HSE06-D3(BJ) on r2SCAN+rVV10 geometries gives one S atom on freestanding graphene with a 21.8° 5-7 tilt boundary (remark: r2SCAN+rVV10 missed the one such barrier measured; bonds of the sheet break open; partly strain, at r2SCAN+rVV10's lattice constant) an E(TS) − E(sheet) − E(free atom) for passage through the sheet of 4.48 eV and an E_TS for crossing the sheet vs an adatom on the pristine sheet of 5.01 eV. rev-vdW-DF2 on r2SCAN+rVV10 geometries gives one Re atom on free-standing monolayer 1H-MoSe2 with a vacancy of one Mo and all its six Se neighbours (remark: the same calculation in r2SCAN+rVV10 missed its lab check; includes a lasting relaxation of the sheet; the empty opening is metastable) a saddle-point energy for passing through, measured from the free-atom limit of -7.07 eV and a ΔE_TS for passing through the sheet (ref. adatom on pristine sheet) of -5.66 eV. r2SCAN+rVV10 gives one Nb atom on free-standing monolayer 1H-MoS2 with Nb in place of one Mo (remark: this method missed its lab check) a saddle-point energy for passing through, measured from the free-atom limit of -1.21 eV, a transition-state energy for passing through the sheet, relative to bulk Nb of 5.56 eV and a ΔE_TS for passing through the sheet (ref. adatom on pristine sheet) of 1.45 eV. rev-vdW-DF2 on r2SCAN+rVV10 geometries predicts that single Sc adatom on a free-standing pristine InSe monolayer (remark: the same calculation in r2SCAN+rVV10 missed its lab check) has a saddle-point energy for passing through, measured from the free-atom limit of -2.39 eV. HSE06-D3(BJ) on r2SCAN+rVV10 geometries gives single Br atom on free-standing 1L h-BN with a four-atom vacancy of one N plus its three first neighbours (remark: r2SCAN+rVV10 missed the one such barrier measured; bonds of the sheet break open; the top is no saddle, but the path's highest minimum; partly strain, at r2SCAN+rVV10's lattice constant) an E(TS) − E(sheet) − E(free atom) for passage through the sheet of -2.25 eV, a saddle-point energy for passage through the sheet, referenced to ½ Br2 of -1.10 eV and an E_TS for crossing the sheet vs an adatom on the pristine sheet of -1.82 eV. RPBE on r2SCAN+rVV10 geometries predicts that single cadmium adatom on suspended monolayer HfS2 (1T polytype) without defects (remark: the same calculation in r2SCAN+rVV10 missed its lab check; may not be converged) has a saddle-point energy for passing through, measured from the free-atom limit of 5.19 eV. r2SCAN+rVV10 predicts that one Cl atom on a free-standing hexagonal BN monolayer with one N atom and its three nearest neighbours removed and each of the 6 pore-edge atoms saturated by one H (remark: not checked against measurements; roughly relaxed, and needn't be a minimum or a saddle) has an E_rel at the neck of the widest channel, free-atom reference of 0.46 eV. r2SCAN+rVV10 gives one Re atom on free-standing monolayer 1T-PtSe2 with one Pt vacancy (remark: this method missed its lab check; the top is a crossing of two electronic states) a saddle-point energy for passing through, measured from the free-atom limit of -3.14 eV and a transition-state energy for passing through the sheet, relative to bulk Re of 4.82 eV. RPBE-D3(0) on r2SCAN+rVV10 geometries predicts that one Se atom on a free-standing trigonal-prismatic (1H) MoS2 monolayer with one upper-plane S atom exchanged for O (remark: r2SCAN+rVV10 missed the one such barrier measured; bonds of the sheet break open; new bonds form within the sheet; partly strain, at r2SCAN+rVV10's lattice constant) has an E(TS) − E(sheet) − E(free atom) for passage through the sheet of 5.93 eV and an E_TS for crossing the sheet vs an adatom on the pristine sheet of 7.45 eV. rev-vdW-DF2 on r2SCAN+rVV10 geometries gives single W atom on freestanding pristine hexagonal bilayer SiO2 (remark: the same calculation in r2SCAN+rVV10 missed its lab check; the top is a crossing of two electronic states) a saddle-point energy for passing through, measured from the free-atom limit of 0.78 eV. RPBE on r2SCAN+rVV10 geometries gives Re adatom on a free-standing 1H-MoTe2 monolayer with a V_Te2 column vacancy (top and bottom Te of the same column missing) (remark: the same calculation in r2SCAN+rVV10 missed its lab check; the path didn't fully converge; may not be converged) a saddle-point energy for passing through, measured from the free-atom limit of -4.32 eV and a ΔE_TS for passing through the sheet (ref. adatom on pristine sheet) of -3.58 eV. rev-vdW-DF2 on r2SCAN+rVV10 geometries gives a single chlorine atom on a suspended single-layer 1H-MoS2 membrane with one sulfur atom missing from its upper side (remark: r2SCAN+rVV10 missed the one such barrier measured; bonds of the sheet break open; new bonds form within the sheet; the guest pulls one of the sheet's atoms from its place; partly strain, at r2SCAN+rVV10's lattice constant) an E(TS) − E(sheet) − E(free atom) for passage through the sheet of 3.28 eV, a saddle-point energy for passage through the sheet, referenced to ½ Cl2 of 4.70 eV and an E_TS for crossing the sheet vs an adatom on the pristine sheet of 4.27 eV.